Computed values

Within r2SCAN+rVV10, dichlorobis(cyclopentadienyl)hafnium adsorbed on a full inhibitor layer of butanethiol (bound by BuSH → C4H9S* + ½ H2; 5.7 per nm²) on bare Ru(0001) (1.57 nm² cell) is found to have a minimum molecule–inhibitor H–H distance of 2.25 Å, a precursor Hf height above the top non-hydrogen atom of the undisturbed layer of 3.3 Å and an adsorbate net charge from Bader analysis of -0.01 e.
(cyclopentadienyl)tris(dimethylamido)hafnium adsorbed on a full inhibitor layer of butylamine (bound by BuNH2 → C4H10N* + ½ H2; 6.1 per nm²) on bare W(110) (1.48 nm² cell) was studied in r2SCAN+rVV10, where its minimum molecule–inhibitor H–H distance equals 2.25 Å, its precursor Hf height above the top non-hydrogen atom of the undisturbed layer equals 4.0 Å and its adsorbate net charge from Bader analysis equals 0.01 e.